Computed values

orthorhombic Ba1 Cu2 Hf1 Se4 (I222), (0 0 1) surface plane, 8.5 Å thick layer
functional: HSE06 hybrid DFT
calculated electronic band gap: 3.05 eV

pucherite (BiVO4)
functional: M06-SX
calculated electronic band gap: 4.40 eV